Simulation summary

| crystal | system | method | remark | result |
|---|---|---|---|---|
| bare monoclinic HfO2(001) | surface Hf atom (bonded to 6 O, and to Cl of the adsorbate; 1.2 Å below the adsorbate-free surface's top heavy atom) beside reacted SiCl4 (split into Cl3Si (on Hf and O) and Cl (on Hf)), coverage 0.95 per nm² | PBEsol ΔSCF on r²SCAN+rVV10 geometries | its lab check passed, but had no case like this; the surface is metastable, as it has a lower form; includes a rearrangement of the slab; other products may be lower; less sure for a transition metal in a compound | Hf 4f7/2 BE shift from the substrate signal 0.39 eV |
| bare, unpassivated NiSi(010) (space group No. 62, Pnma setting, b shortest) | Hf atom (bonded to 4 N) of intact adsorbed Hf(NEtMe)4, adsorbate coverage of 0.44 per nm² | r²SCAN ΔSCF on r²SCAN+rVV10 geometries | not checked against measurements; the thin slab distorts; the surface is metastable, as it has a lower form; less sure for a transition metal in a compound | core-level Hf 4f7/2 binding-energy shift (relative to Hf bonded to 4 N in gaseous Hf(NEtMe)4, after adding the adsorbate-free surface's work function) 0.99 eV; initial-state part of the Hf 4f7/2 shift (relative to Hf bonded to 4 N in gaseous Hf(NEtMe)4, after adding the adsorbate-free surface's work function) 3.42 eV; final-state (screening) part of the Hf 4f7/2 shift (relative to Hf bonded to 4 N in gaseous Hf(NEtMe)4, after adding the adsorbate-free surface's work function) -2.43 eV |